DFT-PBEsol predicts that the Mo monomer on Ta(110) with a quarter of the first-layer atoms replaced by Co (remark: the added element's arrangement is assumed) has a d_TS(ad–Ta), shortest, lowest-barrier hop of 2.36 Å, a height h at the TS of the most favorable hop, above the top atom of the clean surface of 1.81 Å, a Bader charge at the transition state for the most favourable hop of -0.29 e and a size of the adatom's Hirshfeld spin moment at the activated state of the easiest hop of 0.00 μ_B.
rev-vdW-DF2 gives a single C adatom on bare θ-TaN(0001), ending in Ta a distance to the closest Ta atom at the energetically most favorable site of 2.07 Å, an adsorption height at the most stable site, measured from the clean surface's topmost atom of 1.25 Å, a net Bader charge at the lowest-energy adsorption site of -1.36 e and a magnitude of the Hirshfeld atomic spin population N↑ − N↓ of the adatom at the minimum-energy site of 0.00 μ_B.